DFT results

compound; space group; system; functional; remark; result
ordered Sr0.75Ca0.25Br2; I4/mmm; uniaxial strain ∥ [001]: +3%, transverse dimensions constant; PET-MAD-S 1.6 (machine-learned potential); -; "strain energy 6.052 meV per atom; σ (uniaxial, tension positive) 1.928 GPa"
Au1 Sb1 Sr1; P-6m2; uniaxial strain ε = +0.8% along [11-20]; MACE-MPA-0 (machine-learned potential); -; "strain energy 0.454 meV per atom; σ (uniaxial, tension positive) 0.630 GPa"
Co2RhNi3Mg6; Immm; +2% biaxial strain in the (001) plane; PET-MAD-S 1.6 (machine-learned potential); -; "strain energy 6.883 meV per atom; ⟨σ∥⟩ (tension positive) 3.844 GPa"
orthorhombic CdP2; -; uniaxial strain ε = -1.5% along [010]; r²SCAN; -; "strain energy 0.992 meV per atom; σ (uniaxial, tension positive) -0.903 GPa"
Ag4 Sb1 Sn1; P4/mmm; +0.5% isotropic strain within the (110) plane; PET-MAD-S 1.6 (machine-learned potential); -; "strain energy 0.272 meV per atom; ⟨σ∥⟩ (tension positive) 0.457 GPa"
C1 N4 Si2; Aea2; uniaxial strain ε = -1.2% along [100]; PET-MAD-S 1.6 (machine-learned potential); -; "strain energy 0.775 meV per atom; σ (uniaxial, tension positive) -1.631 GPa"
Al3 O6 Y1; R3; uniaxial strain ∥ [0001]: +2.25%, transverse dimensions constant; SCAN+rVV10; -; "strain energy 4.484 meV per atom; σ (uniaxial, tension positive) 7.151 GPa"
GaAl2N3; I4/mmm; +1.6% biaxial strain in the (001) plane; r²SCAN; -; "strain energy 5.738 meV per atom; ⟨σ∥⟩ (tension positive) 6.618 GPa"
wurtzite ZnTe; -; +1% isotropic strain within the (11-20) plane; bond-order (force field); -; "strain energy 1.534 meV per atom; ⟨σ∥⟩ (tension positive) 0.885 GPa"
As7 P5 Ru3; P1; uniaxial strain ε = +2% along [010]; GGA-PBEsol; -; "strain energy 3.871 meV per atom; σ (uniaxial, tension positive) 3.591 GPa"
P1 Sc4 Se3; Pm-3m; +2% isotropic strain within the (111) plane; WC; -; "strain energy 6.678 meV per atom; ⟨σ∥⟩ (tension positive) 2.774 GPa"
rutile SnO2; -; -2% isotropic strain within the (110) plane; rigid-ion Morse (force field); -; "strain energy 16.33 meV per atom; ⟨σ∥⟩ (tension positive) -11.40 GPa"
K1 Na1 Nb2 O6; Pm; -1.5% isotropic strain within the (001) plane; GGA-PBEsol; -; "strain energy 3.955 meV per atom; ⟨σ∥⟩ (tension positive) -3.423 GPa"
Mg1 O2; Pa-3; -4.5% isotropic strain within the (001) plane; r²SCAN; -; "strain energy 40.15 meV per atom; ⟨σ∥⟩ (tension positive) -16.21 GPa"
Al1 S1 Si1; R-3m; (0001) biaxial strain, ε∥ = +1.5%, ε⊥ = 0; MACE-MPA-0+D3(BJ) (machine-learned potential); -; "strain energy 4.474 meV per atom; ⟨σ∥⟩ (tension positive) 2.278 GPa"
Ag1 Pd1 Y2; P4/mmm; -1% isotropic strain within the (110) plane; HSE; -; "strain energy 2.049 meV per atom; ⟨σ∥⟩ (tension positive) -1.389 GPa"
Cd1 Pb6 Se7; I4/mmm; (110) biaxial strain, ε∥ = +1%, ε⊥ = 0; MACE-MPA-0 (machine-learned potential); -; "strain energy 1.857 meV per atom; ⟨σ∥⟩ (tension positive) 0.970 GPa"
β-HgS; -; uniaxial strain ε = -1% along [001]; PBEsol+D3; -; "strain energy 0.014 meV per atom; σ (uniaxial, tension positive) -0.025 GPa"
GaAl3N4; P-43m; -0.75% biaxial strain in the (001) plane; vdW-DF2; -; "strain energy 1.170 meV per atom; ⟨σ∥⟩ (tension positive) -2.133 GPa"
α-Li2O; -; uniaxial strain ε = +1.5% along [111]; PET-OMat-S (machine-learned potential); -; "strain energy 0.819 meV per atom; σ (uniaxial, tension positive) 2.059 GPa"
tetragonal SiS2; I-42d; +1.6% biaxial strain in the (100) plane, other dimensions held; r²SCAN; -; "strain energy 2.758 meV per atom; ⟨σ∥⟩ (tension positive) 1.300 GPa"
zinc-blende InP; F-43m; [110], [001] shear strain component = +2.4%; GGA-PBEsol; -; "strain energy 1.969 meV per atom; tangential stress 1.040 GPa"
Ga1 In2 Se1 Te2; P-3m1; (11-20) biaxial strain, ε∥ = +3%, ε⊥ = 0; HSEsol; -; "strain energy 16.92 meV per atom; ⟨σ∥⟩ (tension positive) 3.256 GPa"
ordered Bi2Se0.5Te2.5; R-3m; uniaxial strain ε = -1.6% along [1-100]; rVV10; -; "strain energy 1.326 meV per atom; σ (uniaxial, tension positive) -0.754 GPa"
S1 Zn1; P63mc; uniaxial strain ∥ [1-100]: +1%, transverse dimensions constant; r2SCAN+D3(BJ)-ATM; -; "strain energy 0.789 meV per atom; σ (uniaxial, tension positive) 1.315 GPa"
ordered Si0.25Ge0.75O2; P-4; -2.4% isotropic strain within the (001) plane; r²SCAN; -; "strain energy 1.987 meV per atom; ⟨σ∥⟩ (tension positive) -0.844 GPa"
F6 Hg1 Mg1 Na2; R3; uniaxial strain ε = -0.5% along [1-100]; LDA; -; "strain energy 0.057 meV per atom; σ (uniaxial, tension positive) -0.290 GPa"
Co1 Ru1 Si3 V1; R3m; -1% isotropic strain within the (0001) plane; SevenNet-0 (machine-learned potential); -; "strain energy 0.589 meV per atom; ⟨σ∥⟩ (tension positive) -0.607 GPa"
Cd1 O5 Si1 Sn1; C2/c; uniaxial strain ε = -1.6% along [001]; r2SCAN+SOC; -; "strain energy 1.845 meV per atom; σ (uniaxial, tension positive) -3.055 GPa"
Al3 As1 P2; Imm2; (001) biaxial strain, ε∥ = +1.6%, ε⊥ = 0; r²SCAN; -; "strain energy 6.380 meV per atom; ⟨σ∥⟩ (tension positive) 2.920 GPa"
Ag1 Cu5; P4/mmm; uniaxial strain ε = -1.5% along [110]; r2SCAN+SOC; doubtful: the k-mesh, or the interpolation on it, may be too coarse; "strain energy 0.773 meV per atom; σ (uniaxial, tension positive) -0.556 GPa"
ordered Sn0.5Ge0.25Si0.25; Pmm2; +1.5% isotropic strain within the (001) plane; GFN1-xTB (tight binding); -; "strain energy 2.808 meV per atom; ⟨σ∥⟩ (tension positive) 1.089 GPa"